Computed values

HSE03 gives SnSi3O8 [C2] (on the lattice of GeSi3O8) a calculated Eg^dir of 5.005 eV.